According to r2SCAN+rVV10, the band of the symmetric C-H stretch of CH3 bonded to two Al (one mode per cell) at the reacting site after the step O-SiMe3* + Al2Me6 → O-Al2Me5* + SiMe4 (earlier: SiMe3(NMe2) binds at O-H and loses NMe2 as HNMe2) on α-cristobalite SiO2(101) with 4.9 single silanols per nm² (1.6 nm² cell) (remark: the product may have lower forms) has an average length of the bonds undergoing the stretching vibration of 1.097 Å and a longitudinal interatomic force constant (Cartesian IFC) of the bond of 29.8 eV/Å².